First-principles data

Compound; Space group; Theory; Result
Ni2RhZn; I4/mmm; r2SCAN+SOC; "orbital moment per Rh atom (M ∥ c) 0.020 μB; orbital moment of Rh for a-axis magnetisation 0.042 μB"
La2ZrCo9; R-3m; r2SCAN+SOC; "orbital moment per La atom (M ∥ c) -0.014 μB; orbital moment per Zr atom (M ∥ c) -0.032 μB; orbital moment of La for a-axis magnetisation -0.017 μB; orbital moment of Zr for a-axis magnetisation -0.027 μB"